| formula | space group | system | theory | remark | result |
|---|---|---|---|---|---|
| orthorhombic IrSi (iridium monosilicide) | Pnma, orthorhombic | isolated [100] nanowire with a diameter of 0.44 nm, made, 6 atoms per repeat, as Ir3Si3 | PBEsol on rescaled r2SCAN geometries | this method missed its lab check on elements' work functions; partly reconstructed from the ideal cut | work function Φ 4.61 eV |
| aqueous cleavage of the Si-O bond of Si(OH)3-OH by water (helped by H3PO4) | - | 3 further explicit waters, etchant at 1 mol/L, an alternative to the lowest path found, associative path | r2SCAN-D4/SMD//B3LYP-D4 | this method missed its lab check | ΔG‡ at 25 °C (maximum rise in G from the reactants or any prior minimum) 68.1 kJ/mol |
| zinc blende AlN co-doped with 12.5% Ca and 12.5% Ge on the cation sites | - | stress-free, one quasi-random Al36Ca6Ge6N48 cell | r2SCAN+rVV10 | not checked against measurements | a lattice parameter 4.476 Å |
| organosilicate glass (SiCOH) with CH3/Si = 2/3 (Si$_{27}$C$_{18}$O$_{45}$H$_{54}$ model) | - | one Ne atom, at one cell's bottleneck, centred 1.91 Å from the nearest atom of the undisturbed glass, closest contact Ne to H 2.45 Å, at the transition state | r2SCAN+rVV10 | the glass is a bond-switching model; a lower path may be missing | neon partial charge from Bader analysis -0.02 e; max. atomic displ. (host atoms) 0.71 Å; deformation energy of the glass 0.04 eV |
| aqueous [Au(C2H3N3)(OH)] | - | linear, singlet, ligand bound by 1 ring N, protonated at ring N; ligand, in any protonation state: 1,2,4-triazole | ωB97M-V/SMD//B3LYP-D4 with 12 explicit outer waters | - | total IAO charge on the outer water molecules -0.15 e |
| wurtzite Ga$_{0.75}$Sc$_{0.25}$N doped with 16.7% La on the cation sites | - | stress-free, one quasi-random Ga28Sc12La8N48 cell, single domain | DFT-HSE06 | not checked against measurements | C11 215 GPa; C12 120 GPa; C13 110 GPa; C33 210 GPa; C44 60 GPa |
| (0001)-oriented α-Al$_{2}$O$_{3}$ with a bare surface | - | band of the antisymmetric deformation of CH3 bonded to N (mixed with the antisymmetric deformation of CH3 bonded to Si; 4 modes per cell) at the reacting site after the step SiMe3(NMe2) → SiMe3* + NMe2*, 1.4 nm² cell | rev-vdW-DF2 | not checked against measurements; the product may have lower forms | integrated IR absorption intensity per cell, polarised along the surface normal 6.5 km/mol |
| β-Si3N4 | P63/m | C on Si's site next to O on N's site, charge -2, spin 1/2, on the N site with 3 Si at a mean 1.74 Å, about C1 symmetry, nucleus: N with 1 C at 1.46 Å and 2 Si at 1.74 Å, 1.46 Å from the atom with the most spin | DFT-HSE06 | - | ¹⁴N isotropic hyperfine coupling constant -2.74 MHz; ¹⁴N anisotropic hyperfine constant b (A∥ = a + 2b) 3.84 MHz; quadrupolar coupling constant C$_{Q}$ for nitrogen-14 -3.08 MHz; quadrupolar asymmetry parameter η$_{Q}$ 0.73; site spin magnetisation (Voronoi-cell integration) 0.076 electrons; s-projected spin magnetization within the atom's PAW sphere -0.001 electrons |
| gas-phase reaction Si(CH3)3(N(C(CH3)(NCH(CH3)2))(CH(CH3)2)) → Si(CH3)3(N(C(CH3)(NH))(CH(CH3)2)) + CH3CHCH2 | - | - | r2SCAN-D4//PBE0-D3(BJ) | the same calculation in ωB97M-V missed its lab check on main-group barriers | activation enthalpy at 298 K (one step) 250.1 kJ/mol |
| Al(CH3O)Cl adsorbed on Al-terminated Al3Ta(110) | - | - | rev-vdW-DF2 | - | Al-Cl bond length of the adsorbed species 2.14 Å |
| anatase TiO$_{2}$(001) ALD starting surface with 4.7 terminal hydroxyls (OH) per nm² | - | reaction OH* + CF3COOH → O2CCF3* + H2O (surface group's replacement), 1.28 nm² cell | r2SCAN+rVV10 | the saddle covers only a later part of the step | q$_{Bader}$ of the reacting Ti atom at the TS 2.31 e; q$_{Bader}$ of the reacting H atom at the TS 0.64 e |
| gaseous HfHCl | - | name: chlorohydridohafnium | B2GP-PLYP-D3(BJ)//ωB97X-D3(BJ) | not checked against measurements | ionisation energy (vertical) 7.55 eV; adiabatic ionisation energy 7.13 eV; adiabatic electron affinity EA_ad 1.01 eV; anion VDE 1.18 eV |
| amorphous InGaZnO4 | - | O atom (bonded to 2 In and 2 Zn; 2.81 Å from the defect) at interstitial H (charge +1; as a hydroxyl; nearest metals Zn at 2.2 Å, Zn at 2.4 Å, Zn at 2.7 Å, In at 2.7 Å and In at 2.9 Å) | DFT-r2SCAN | not checked against measurements; a learned potential made the glass; without the cell's charged background, about 0.2 eV higher per unit of positive charge; with the core hole its sign may differ | initial-state chemical shift of the O 1s binding energy from its mean in the defect-free film 0.01 eV; initial-state oxygen 1s core-electron binding energy minus that of the same atom without the defect 0.10 eV |
| clean Ru(0001) | - | RuO4 adsorbed on a full inhibitor layer of methanesulfonic acid (bound by MeSO3H → CH3SO3* + ½ H2; 5.7 per nm²), 1.57 nm² cell | r2SCAN+rVV10 | not checked against measurements; the adsorbed precursor is ionized, so this holds only at about one per cell | adsorption energy of the intact molecule, negative when bound -1.63 eV |
| Si(100)-(2×1):H with one H bonded to each Si of every dimer | - | band of the rock of CH2 bonded to C and Si (mixed with the rock of CH2 bonded to two C; one mode per cell) at the reacting site after the step Si-H* + Si(nPr)Cl3 → Si-Si(nPr)Cl2* + HCl, 1.2 nm² cell | r2SCAN+rVV10 | the product may have lower forms | harmonic frequency 687 1/cm |
| MoO$_{2}$Cl + SiH$_{3}$Cl abstraction channel of the gas-phase MoO$_{2}$Cl$_{2}$ + SiH$_{3}$ reaction | - | - | r2SCAN-D4//ωB97X-D3(BJ) | the same calculation in ωB97M-V missed its lab check on transition metals' reaction enthalpies | heat of reaction ΔH at 298 K -14.9 kJ/mol |
| gas-phase dissociative ionization e⁻ + SnH2(iPr) → SnH(iPr) + H⁺ + 2 e⁻ | - | - | CCSD(T)//ωB97X-D3(BJ) | not checked against measurements | thermodynamic threshold energy at 0 K 15.61 eV |
| Co_4 on TiN(111) with the next N plane completely substituted by O | - | lowest form found, unreacted with the surface | RPBE | the same calculation in r2SCAN+rVV10 missed its lab check; an idealized termination | energy gain per atom on clustering of isolated adatoms (positive if clustering is favorable) 0.33 eV; excess energy per atom relative to the bulk metal 1.94 eV; E$_{b}$ = (E$_{slab}$ + n E$_{atom}$ − E$_{cluster}$/slab)/n 2.41 eV; fragmentation energy into adsorbed clusters of 2 and 2 atoms 2.04 eV |
| an isolated pair of neutral H and Sc atoms | - | lowest electronic state found, classical scattering by the repulsive part of the potential, by centre-of-mass energy | scalar-relativistic PBE0 | not checked against measurements | transport cross section at 100 eV 0.809 Å²; transport cross section at 300 eV 0.354 Å²; transport cross section at 1000 eV 0.106 Å²; transport cross section at 3000 eV 0.0281 Å² |
| tetragonal PdTa | P4/nmm, tetragonal | r2SCAN structure | r2SCAN + SOC | - | specific Sharvin conductance, (001) plane 0.433 ×10¹⁵ S/m²; specific Sharvin conductance, (100) plane 0.721 ×10¹⁵ S/m²; specific Sharvin conductance, (110) plane 0.688 ×10¹⁵ S/m²; specific Sharvin conductance, (101) plane 0.662 ×10¹⁵ S/m²; specific Sharvin conductance, (111) plane 0.667 ×10¹⁵ S/m² |
| cubic RuAl (ruthenium aluminide) | Pm-3m, cubic | isolated [100] nanowire with a diameter of 0.82 nm, made, 12 atoms per repeat, as Al6Ru6 | RPBE on rescaled r2SCAN geometries | functionals differ widely on its moments | density of states at the Fermi level 0.920 states/(eV atom) |
| the gas-phase reaction MoCp(CO)2(NO) → Mo(CO)2(NO) + Cp | - | - | r2SCAN-D4//PBE0-D3(BJ) | not checked against measurements | ΔH$_{rxn}$ at 298 K 472.5 kJ/mol |
| tricarbonyl(1,3-cyclohexadiene)ruthenium adsorbed on bare α-MoO3(010) | - | coverage 0.77 per nm², intact | r2SCAN+rVV10 | not checked against measurements; the gap nearly closes, so it's sensitive to the cell and method | adsorption energy, defined as E(adsorbate/surface) − E(surface) − E(free adsorbate) -0.56 eV |
| monoclinic hafnium oxide | - | interstitial Si atom (Si$_{\mathrm{i}}$), in the growth that favours it most, with chemical potentials relative to the elements of 0 eV for Si | r2SCAN with HSE06 band edges | a lower state may be missing; an unsure finite-size correction; not checked against measurements | ΔE$_{f}$(q = +4) with the Fermi energy at the VBM -9.97 eV; ΔE$_{f}$(q = +3) with the Fermi energy at the VBM -6.11 eV; formation energy with the Fermi level at midgap 1.40 eV |
| gaseous MoCl5(SMe2) | - | name: pentachloro(dimethyl sulfide)molybdenum | ωB97M-V//ωB97X-D3(BJ) | a ground state's spin is unsure | energy change of the cation on relaxation from the neutral geometry -0.19 eV |
| vitreous AlN | - | one He atom, at one cell's lowest site, centred 2.28 Å from the nearest atom of the undisturbed glass, closest contact He to Al 2.32 Å | r2SCAN+rVV10 | not checked against measurements; a learned potential made the glass | insertion energy (from the gas phase, negative when bound) 0.59 eV; vibrational zero-point contribution to the solution energy E$_{sol}$ 0.07 eV |
| gas-phase dissociative electron attachment e⁻ + FeCp(CO)2 → Fe(CO)2⁻ + Cp | - | - | PBE0-D3(BJ)//ωB97X-D3(BJ) | not checked against measurements; the double hybrid and the other functionals disagree; a ground state's spin is unsure | thermodynamic threshold energy at 0 K 2.80 eV |
| cubic C (carbon) | Fd-3m, cubic | substitutional B on the C site at the 90° Shockley partial dislocation, Burgers vector 1/6⟨112⟩, line along ⟨110⟩, glide plane (111), core structure: glide set, with the double-period reconstruction, one defect per 10.1 Å of line | dielectric-dependent r2SCAN hybrid on r2SCAN geometries | the same calculation in r2SCAN missed its lab check in Si | E$_{b}$ to the dislocation (q = -1, E$_{b}$ > 0 attractive) 0.93 eV |
| H-covered GaN(0001) | - | reaction GaCH3(g) → GaCH3* (adsorption of a growth species), H on three top atoms in four, 1.05 nm² cell | HSE06-D3(BJ)//r2SCAN+rVV10 | not checked against measurements | E$_{ads}$ (negative for exothermic adsorption) -2.52 eV |
| Sr-doped polar orthorhombic Hf$_{0.5}$Zr$_{0.5}$O$_{2}$ (Pca2₁) with Sr on 3.12% of cation sites and charge-compensating vacancies on 1.56% of O sites | - | (001) film at -1% biaxial strain, one quasi-random Zr16Hf15SrO63 cell | DFT (LDA) | not checked against measurements | a lattice parameter 5.155 Å; unit-cell edge b 4.953 Å; c-axis length 5.074 Å |
| tetragonal WSi$_{2}$ (tungsten disilicide) | I4/mmm, tetragonal | P_Si at the (110) stacking fault, with a shift of 1/4[1-11] | DFT-r2SCAN | - | Bader charge on P at the site closest to the fault plane -0.80 e; nearest-neighbour distance of P at the site closest to the fault plane 2.55 Å; QTAIM charge of P at a site remote from the fault -0.79 e; d$_{NN}$(P) far from the fault 2.559 Å; relaxation volume at a bulk-like site far from the fault plane -0.4 Å^3 |
| [TaO(C$_{2}$HO$_{4}$)(C$_{2}$O$_{4}$)(H$_{2}$O)$_{2}$] in water | - | pentagonal bipyramidal, singlet, ligand bound by 4 carboxyl O, protonated at carboxyl O; ligand, in any protonation state: oxalate | B3LYP-D4/C-PCM with no outer waters | - | d(O–H) of the most positively charged hydrogen 0.981 Å; zero-point vibrational energy 309.7 kJ/mol; CN_Ta 7 |